Within hybrid DFT (HSE06), a Si dangling bond (backed by two Si and one O) with added H near the interface of SiO2 on Si(001) (model 3) (0.8 Å into the Si from interface 2) (remark: one site in one model; shallow levels aren't counted; a lower structure may be missing) is found to have a stable defect charge state q from VBM to CBM of Si of 0.00 e.